r²SCAN gives a Ga dangling bond with three N back-bonds plus an added H atom near the interface between Si3N4 and the polar faces of Al0.25Ga0.75N (0.6 Å into the Al0.25Ga0.75N from interface 1, the metal face, (0001), of Al0.25Ga0.75N against Si3N4) (remark: one site in one model; the defect moves or rebonds away from this site; a lower structure may be missing; not checked against measurements) a BE w.r.t. free H atom (positive = bound, EF at Al0.25Ga0.75N CB edge) of 2.47 eV.

PBE0-D3(BJ)/SMD//B3LYP-D4 with no outer waters predicts that the aqueous-phase ligand substitution [Zn(H2O)6]²⁺ + C2H6O7P2²⁻ → [Zn(C2H6O7P2)(H2O)4] + 2 H2O (ligand, in any protonation state: 1-hydroxyethane-1,1-diphosphonate) (remark: the same calculation in ωB97M-V/SMD missed its lab check; the method's mean absolute error on like measurements is 10.0 log units) has a log10 of the stability constant at 25 °C of 15.2.

r²SCAN+rVV10 predicts that a single Co adatom on Cu(111) with Au in a quarter of its top layer (remark: the added element's arrangement is assumed) has a shortest interatomic distance to Cu at the equilibrium adsorption site (lowest in energy) of 2.35 angstrom, an adatom height at the lowest-energy site, relative to the outermost atom of the clean surface of 1.58 angstrom, a net atomic charge from Bader analysis at the most stable site of 0.30 e and a size of the adatom's Hirshfeld spin moment at its lowest-energy binding site of 2.09 μ_B.

GGA-PBEsol gives Pbcn-phase Hf0.75Zr0.25O2 with Ga substituting 12.5% of the cations, compensated by O vacancies at 3.12% of O sites (stress-free, one quasi-random Hf21Zr7Ga4O62 cell) (remark: not checked against measurements) a theoretical band gap (counting any defect levels) of 3.82 eV.

HISS predicts that an As vacancy near the pseudomorphic In0.5Al0.5As/In0.5Ga0.5As(001) interface (3.7 Å into the In0.5Ga0.5As from interface 1, at a site bonded to 2 Ga + 2 In) (remark: one site in one model; the defect moves or rebonds away from this site; not converged with the cell's size; the same calculation in HSE06 missed its lab check) has a U_eff = E(q+1) + E(q−1) − 2E(q) at q = -2 of -0.27 eV.

r²SCAN on HSE06 geometries gives Al substituting for Hf next to Sc substituting for Hf in HfZrO4 (Pc) (polar orthorhombic phase, Hf and Zr in alternate (001) planes, charge -1, spin 1/2, about C1 symmetry, nucleus: O with 1 Sc at 2.04 Å, 1 Zr at 2.11 Å and 1 Hf at 2.16 Å, 2.81 Å from the atom with the most spin) (remark: this charge is never the stable one; in a test radical the isotropic part was over 25% off the all-electron value) a ¹⁷O isotropic hyperfine coupling constant of -10.3 MHz and a uniaxial hyperfine constant b of the oxygen-17 nucleus (A∥ = a + 2b) of -7.61 MHz.

r²SCAN predicts that an O atom (bonded to 2 In and 1 Ga; 3.24 Å from the defect) at interstitial H (charge -1; as H on metal; nearest metals In at 1.8 Å, In at 2.0 Å, Zn at 2.4 Å, Zn at 2.7 Å and In at 3.2 Å) in amorphous In-Ga-Zn-O (In:Ga:Zn = 2:1:2) (remark: such values missed their lab check; a learned potential made the glass; usually not the lowest form at this charge) has a ¹⁷O quadrupole coupling C_Q (eQV_zz/h) of 5.33 MHz and a η (EFG) of 0.10.

HISS predicts that a V_O filled by one H in amorphous In-Nb-O, In:Nb = 5:1 (Fermi level at the conduction band minimum, against ½O2 and ½H2) (remark: a learned potential made the glass; not checked against measurements; single trapped electrons weren't searched, and may be lower in hybrids; some of its traps are shallow in r2SCAN, and may ionise in a larger cell) has a standard deviation of the formation energy over sites, charge state -1 of 0.45 eV.

HSE predicts that I substituting for P in InAlP2 (P-4m2) has a maximum stable charge state of 2 e and a minimum stable charge state of 0.00 e.

PBEsol on rescaled r²SCAN geometries gives a suspended 0.49 nm diameter [001]-oriented nanowire of Cu3Al (Pmmn) (with the a axis shorter than b, 7 atoms per repeat, as Al2Cu5, 300 K, current along the wire) (remark: not checked against measurements; partly reconstructed from the ideal cut; run without spin, though it may be magnetic) a ballistic conductance of 3.01 G₀, a conductance per unit cross-section in the ballistic limit of 1.24 ×10¹⁵ S/m², an area-normalized ballistic conductance relative to bulk of 1.30 and an electrical conductivity normalized to the bulk value for the same constant relaxation time of 0.810.

r²SCAN+rVV10 gives polar orthorhombic (Pca21) ZrO2 with Sn on 6.25% of the cation sites (clamped to the polar phase's (111) plane at -2% biaxial strain, in its own lowest orientation, one quasi-random Zr30Sn2O64 cell) an average Bader charge per Sn atom of 2.61 e, an average Bader charge per Zr atom of 2.69 e and an average Bader charge per O atom of -1.34 e.

PBEsol on HSE06 geometries gives F on O's site next to F on O's site in rutile TiO2 (P42/mnm) (charge 0, spin 1, about C2 symmetry, nucleus: Ti with 6 O at 2.00 to 2.03 Å, with the most spin, mean of 2 alike) (remark: hardly checked against measurements for such a metal; the orbital term is left out, and may be large) a ⁴⁷Ti anisotropic hyperfine coupling b (A∥ = a + 2b) of 3.14 MHz.

DD-r²SCAN gives Ge substituting for Zr next to Ge substituting for Zr in monoclinic ZrO2 (P21/c) (in its lowest form at each charge) (remark: the supercell may bias an open shell's anisotropy; not checked against measurements) a ∂E^f/∂ε_biax, (001) plane, tensile ε > 0, q = +1, EF = VBM of 465 meV/% and a strain derivative of the defect formation energy under uniaxial tension along [100], charge state +1, Fermi level at the VBM of 74 meV/%.

r²SCAN+rVV10 gives the etch step (*O)3SiCl + HF(g) + NH3(g) → (*O)2SiClF + *OH + NH3(g) (HF breaking the Si-O back bond, with NH3 as the proton's relay) on SiO2(101) (α-cristobalite, 4.9 Cl/nm²) (1.63 nm² cell) (remark: this method missed its lab check on barriers) an activation energy from the adsorbed state of 0.66 eV, a barrier height relative to the separated reactants of -0.40 eV and an Ea,rev (from adsorbed products) of 0.20 eV.

r²SCAN predicts that a Ga atom (bonded to 4 O; 3.75 Å from the defect) (the higher in coupling of 2 such) at an O vacancy holding one H (charge -1; as H on metal; the missing O was bonded to 2 In and 1 Ga; nearest metals In at 2.0 Å, In at 2.1 Å, Ga at 2.1 Å, Zn at 2.7 Å and Zn at 3.2 Å) in amorphous In-Ga-Zn-O (In:Ga:Zn = 2:1:1) (remark: such values missed their lab check; a learned potential made the glass; it may ionize in a larger cell; metals trap two of the electrons, and in HSE06 such forms are almost never as stable as charge +1) has a ⁷¹Ga quadrupole coupling constant (C_Q) of 22.3 MHz and a η (EFG) of 0.83.

HSE06-D3(BJ)//r²SCAN+rVV10 gives the reaction Ca(NMe2)* + F* + Ga(NMe2)3(g) → Ca(NMe2)2* + GaF(NMe2)2(g) at a top Ca atom (originally bonded to 7 F) on CaF2(111) (1.52 nm² cell) (remark: not checked against measurements; a state may be metastable) a ligand-uptake reaction energy of 1.38 eV.

B3LYP-D4/C-PCM gives the third transition state in the aqueous cleavage of the Si-N bond of Si(NH2)3-N(SiH3)2 (a cluster model of silicon nitride) by HF with H3PO4 (3 further explicit waters, etchant at 1 mol/L, its parts already together, associative path; at this point: Si-O forms and H transfer) a d(Si–N) for the bond to the leaving group of 1.756 angstrom, a magnitude of the imaginary frequency ν‡ of 48 cm⁻¹, a bond-forming Si–O distance of 2.646 angstrom and an angle θ between the incipient bond and the bond to the leaving group (LG) of 170 degrees.

ωB97M-V/C-PCM//B3LYP-D4 predicts that the aqueous cleavage of the Ti-N bond of Ti(NH2)3-NHTi(NH2)3 (a cluster model of a nitrogen-rich nitride of Ti) by HO2⁻ (keeping its O-O bond) (3 further explicit waters, etchant at 1 mol/L, a path on which the metal first binds the new group) (remark: this method missed its lab check; the metal has fewer neighbors than in many solids, so may react far more easily than its film; the metal may hold too few waters; ωB97M-V's barriers on metals are below measured ones; forms with a further bridge, which can be much lower, were left out) has a Gibbs free energy of activation ΔG‡ at 25 °C for the greatest climb from the reactants or any previously reached minimum of 34.7 kJ mol⁻¹ and a log10 of the pseudo-first-order Eyring rate constant per bond in s⁻¹ at 25 °C and 1 mol/L etchant of 6.7.

r²SCAN gives an O atom (bonded to 3 In and 1 Zn; 2.81 Å from the defect) at an O vacancy (charge +2; the missing O was bonded to 2 In and 2 Zn; nearest metals Zn at 2.3 Å, In at 2.3 Å, In at 2.4 Å, Zn at 2.9 Å and Zn at 3.2 Å) in amorphous In-Ga-Zn oxide (In:Ga:Zn = 1:1:2) (remark: not checked against measurements; a learned potential made the glass; includes a lasting rearrangement of the glass; without the cell's charged background, about 0.2 eV higher per unit of positive charge; with the core hole its sign may differ) an initial-state O 1s core-level binding energy shift relative to the O average in the defect-free film of 0.43 eV and an initial-state O 1s core-level binding energy shift relative to the same atom in the defect-free structure of 0.56 eV.

r²SCAN+rVV10 gives polar orthorhombic (Pca21) HfO2 with Y on 12.5% of the cation sites and compensating vacancies on 3.12% of the O sites, with the dopants filling adjacent cation planes in turn, normal to the polar phase's b axis (stress-free, Hf28Y4O62 cell, uniform polarization reversal with the polar and spacer layers swapping roles) (remark: not checked against measurements) an activation barrier for ferroelectric switching of 60.7 meV per formula unit, an end-point energy difference of the switching path (final minus initial) at fixed dopant arrangement of 35.8 meV per formula unit and a ½ΔP on switching, c-axis component of 43.0 μC/cm².

r²SCAN gives O substituting for P next to Si substituting for In in ZB InP (charge 0, Cs symmetry, local vibrational mode: the highest of 8, mainly a stretch of Si-O) an isotopic shift in harmonic frequency when the defect's ¹⁶O is replaced by ¹⁸O of -31.4 cm⁻¹ and a harmonic vibrational frequency shift on substituting ³⁰Si for the defect's ²⁸Si of -10.8 cm⁻¹.

HSE predicts that an O atom (bonded to 3 Al at 1.78 to 1.89 Å; 3.2 Å from the defect's centre; 2.8 Å into the amorphous Al2O3 from the interface at the Si face (0001) of 4H-SiC) at an O vacancy (charge 0; 2.9 Å into the amorphous Al2O3 from the interface at the Si face (0001) of 4H-SiC) in a stack of Al2O3/4H-SiC(0001) interface (remark: one small model of the interface) has an IAO partial charge on O in the ground state of -0.90 e.

r²SCAN+rVV10 with PBEsol's Born charges and ε∞ gives the Ruddlesden-Popper phase Sr5Ti4O13 with 4 Pb substituted for Sr in a cell of 2 formula units (lowest arrangement found, stress-free, space group P-1, the ideal Ruddlesden-Popper cell's axes a ≤ b, single domain at 0 K and fixed strain) (remark: this method missed its lab check) an average static dielectric constant of 129, a static dielectric constant along a of 212, a total (electronic + ionic) dielectric constant along b of 50.2 and a static permittivity parallel to the c axis of 123.

HSE predicts that Ti substituting for Al next to Zn substituting for Al in wurtzite AlN (P63mc) (charge +1, spin 1/2, about Cs symmetry, nucleus: N with 4 Al at 1.89 to 1.90 Å, 2.93 Å from the atom with the most spin, mean of 2 alike) has an isotropic part of the nitrogen-14 hyperfine tensor of 2.44 MHz, a nitrogen-14 anisotropic hyperfine parameter (A∥ − a)/2 of 2.50 MHz, a ¹⁴N nuclear quadrupole coupling constant of 0.29 MHz, a quadrupole asymmetry parameter of 0.23, a N↑ − N↓ in the atom's Voronoi cell of 0.044 electrons and an atomic s spin population ρs (PAW sphere) of 0.002 electrons.